rhombohedral Ga31WSb8As24 in R3m, no. 160 was studied in r2SCAN+rVV10 (remark: the magnetic order is undecided), where its magnetic moment equals 0.0 μ_B/atom.
Within r2SCAN+rVV10, ZnBe2S3 in Cc is found to have a magnetic moment of 0.0 μ_B/atom.
α-BaZr(PO4)2 in C2/m was studied in r2SCAN+rVV10, where its magnetic moment equals 0.0 μ_B/atom.
monoclinic Al2Ga4O9 in C2/m, no. 12 was studied in r2SCAN+rVV10, where its magnetic moment equals 0.0 μ_B/atom.
Within r²SCAN, ZrPtGa in P-62c is found to have a magnetic moment of 0.0 μ_B/atom.
monoclinic PdCuKS5 in P21/m, no. 11 was studied in r2SCAN+rVV10, where its magnetic moment equals 0.0 μ_B/atom.
hexagonal Pd6TiHf in P63/mmc, no. 194 was studied in r²SCAN, where its magnetic moment equals 0.0 μ_B/atom.
cubic CdPdSb in F-43m, no. 216 was studied in r²SCAN, where its magnetic moment equals 0.0 μ_B/atom.
Within HSE, rhombohedral Zr5Sc2O13 in R3, no. 146 is found to have a magnetic moment of 0.0 μ_B/atom.
Within r2SCAN+rVV10, monoclinic YLa4Te7 in Cm, no. 8 is found to have a magnetic moment of 0.0 μ_B/atom.
Within GGA-PBEsol, orthorhombic AlZn5La2 in Amm2, no. 38 is found to have a magnetic moment of 0.0 μ_B/atom.
monoclinic Ga3Ba3N5 in C2/c, no. 15 was studied in r2SCAN+rVV10, where its magnetic moment equals 0.0 μ_B/atom.
tetragonal BeCd4Se5 in I-4, no. 82 was studied in r2SCAN+rVV10, where its magnetic moment equals 0.0 μ_B/atom.
orthorhombic FeTaP in Pnma, no. 62 was studied in r²SCAN, where its magnetic moment equals 0.0 μ_B/atom.
BaLa2Mn6Si6 in I4/mmm was studied in r²SCAN, where its magnetic moment equals 0.0 μ_B/atom.
Within r2SCAN+rVV10, orthorhombic GaYBa2Te5 in Cmc21, no. 36 is found to have a magnetic moment of 0.0 μ_B/atom.
Within r2SCAN+rVV10, triclinic OsPb15Te24 in P1, no. 1 is found to have a magnetic moment of 0.0 μ_B/atom.
Within r2SCAN+rVV10, tetragonal BiZrY in I4/mmm, no. 139 is found to have a magnetic moment of 0.0 μ_B/atom.
orthorhombic PdTaTe5 in Cmcm, no. 63 was studied in r2SCAN+rVV10, where its magnetic moment equals 0.0 μ_B/atom.
orthorhombic Bi3Ag in Imm2, no. 44 was studied in r2SCAN+rVV10, where its magnetic moment equals 0.0 μ_B/atom.
Within r²SCAN, tetragonal Pd8Fe3 in I4/mmm, no. 139 is found to have a magnetic moment of 1.1 μ_B/atom.
tetragonal VTa2B2 in P4/mbm, no. 127 was studied in r²SCAN, where its magnetic moment equals 0.0 μ_B/atom.
orthorhombic Sc3Ge4 in Cmcm, no. 63 was studied in r2SCAN+rVV10, where its magnetic moment equals 0.0 μ_B/atom.
Within r²SCAN, hexagonal Mn2Ge in P63/mmc, no. 194 is found to have a magnetic moment of 0.0 μ_B/atom.
Within r2SCAN+rVV10, triclinic U3K2Te4O18 in P-1, no. 2 is found to have a magnetic moment of 0.0 μ_B/atom.
orthorhombic CuPt2La3 in Pnma, no. 62 was studied in r²SCAN (remark: the magnetic order is undecided), where its magnetic moment equals 0.0 μ_B/atom.
monoclinic Ta6TeSe2 in C2/m, no. 12 was studied in r2SCAN+D4, where its magnetic moment equals 0.0 μ_B/atom.
cubic PaB12 in Fm-3m, no. 225 was studied in r2SCAN+rVV10, where its magnetic moment equals 0.0 μ_B/atom.
Within r²SCAN, rhombohedral Sc4CSe3 in R-3m, no. 166 is found to have a magnetic moment of 0.0 μ_B/atom.
Within r2SCAN+rVV10, Na2InAlTe4 in I-4 is found to have a magnetic moment of 0.0 μ_B/atom.
monoclinic AuO in C2/m, no. 12 was studied in r²SCAN, where its magnetic moment equals 0.0 μ_B/atom.
C15 Al2Sc in Fd-3m, no. 227 was studied in GGA-PBEsol, where its magnetic moment equals 0.0 μ_B/atom.